DFT results

Q: What does HSE06 give for an O vacancy holding one H (charge 0; as H on metal; the missing O was bonded to 2 In, 1 Ga and 1 Zn; nearest metals Zn at 1.9 Å, Ga at 2.0 Å, In at 2.5 Å, In at 3.0 Å and In at 3.6 Å) in amorphous multicomponent oxide with In, Ga and Zn cations in a mole ratio of 3:2:1 (remark: not checked against measurements; a learned potential made the glass; it may ionize in a larger cell)?
A: The E(q) − [E(q+1) + E(q−1)]/2 (positive means charge state q is never stable) is 0.74 eV.